The reaction O-H* + O-AlMe2* → (O)2AlMe* + CH4 (later ligand exchange; following O-H* + AlMe3 → O-AlMe2* + CH4; the grafted Al is bonded to one O and one OH of the surface) on SiO2(101) (α-cristobalite, 4.9 single silanols/nm²) (1.63 nm² cell) was studied in r2SCAN+rVV10 (remark: this method missed its lab check on barriers), where its activation barrier equals 0.58 eV and its reverse barrier (from the adsorbed products) equals 1.48 eV.
The etch step (*Ge)SiHF2 → *GeF + SiHF(g) (SiHF leaving) on Ge(111), with one H on each top Ge atom (1.25 nm² cell) was studied in HSE06-D3(BJ)//r2SCAN+rVV10 with a ωB97M-V cluster correction (remark: r2SCAN+rVV10 missed its lab check on barriers; the products lie above the transition state; the saddle covers only part of the step; the saddle may be that of another motion), where its activation barrier equals 2.71 eV and its overall barrier (largest rise from any state to a later one, desorption included) equals 3.44 eV.
The etch step (*Si)3SiBr + H2O(g) + H2O(g) → (*Si)3Si(OH) + HBr(g) + H2O(g) (H2O replacing Br, with a second H2O as the proton's relay) on (111) surface of silicon with every outermost atom terminated by a single bromine atom (1.15 nm² cell) was studied in RPBE//r2SCAN+rVV10 (remark: r2SCAN+rVV10 missed its lab check on barriers), where its activation barrier (from the adsorbed state) equals 2.33 eV, its transition-state energy (relative to the separated reactants) equals 2.24 eV and its reverse barrier (from the adsorbed products) equals 2.44 eV.
The reaction N-H* + As(NMe2)3 → N-As(NMe2)2* + HNMe2 (first ligand exchange) on β-Si3N4(0001) slab with 6.0 NH2 and 6.0 NH surface sites per nm² (1.50 nm² cell) was studied in HSE06-D3(BJ)//r2SCAN+rVV10 (remark: r2SCAN+rVV10 missed its lab check on barriers), where its activation barrier (from the adsorbed state) equals 1.39 eV, its transition-state energy (relative to the separated reactants) equals 0.67 eV and its reverse barrier (from the adsorbed products) equals 0.10 eV.